First-principles data

DD-r²SCANH gives a Tl-for-Cs substitution in CsHIF7 in P-1 (1 out of 4) a computed widest gap near the Fermi level of 9.255 eV and a computed gap between filled and empty levels of 9.255 eV.